Simulation summary

amorphous InGaZnO4 (cooled at 3 K/ps), Ga atom (neighbours O at 1.79, 1.84 and 1.86 Å; nearest metal Ga at 3.03 Å; 2.0 Å from the defect) at an O vacancy (charge +1; the missing O was bonded to 1 In and 2 Ga; nearest metals Ga at 1.8 Å, Ga at 2.0 Å, In at 2.5 Å, In at 3.2 Å and Ga at 3.7 Å) / HSE06 on r2SCAN geometries (remark: a learned potential made the glass; this form is never the stable one in HSE06) / atomic s spin population ρ$_{s}$ in the PAW sphere: 0.028 electrons / p-electron spin moment of the atom within its PAW sphere: 0.058 electrons / n$_{d}$↑ − n$_{d}$↓ in the atom's PAW sphere: 0.011 electrons